Simulation summary

Within r2SCAN, ZnNi2Sc (Fm-3m) is found to have a solar absorptance of a flat surface of 37 %, a Q_LSP (−ε′/ε″) at 800 nm of 0.72, a power reflection coefficient at 800 nm of 65 % and a visible light transmission (VLT) at 10 nm film thickness of 33 %.
AlZnPd2 (Fm-3m) was studied in r2SCAN, where its solar absorptance of a flat surface equals 23 %, its Q_LSP (−ε′/ε″) at 633 nm equals 2.84, its power reflection coefficient at 633 nm equals 82 % and its visible light transmission (VLT) at 10 nm film thickness equals 61 %.